{"compound": "otherwise H-covered Si(001)-2×1, with its top two layers of Ge", "system": "reaction Cl* + H* → HCl(g) (recombinative desorption; both atoms leave one Ge atom) with both atoms from the first of two neighbouring top atoms that aren't dimerised (GeH-Cl and GeH-H), 2.36 nm² supercell", "method": "rev-vdW-DF2//r²SCAN+rVV10", "remark": "r2SCAN+rVV10 missed its lab check on barriers", "activation barrier [eV]": 1.59, "reverse barrier (from the adsorbed products) [eV]": 0.67}
{"compound": "additional H atom in a-Ni50Zr50", "system": "strongest binding site per cell, averaged across cells", "method": "DFT (r2SCAN)", "remark": "a learned potential made the glass", "distance from H to the nearest host atom [Å]": 2.04, "coordination number of H": 4}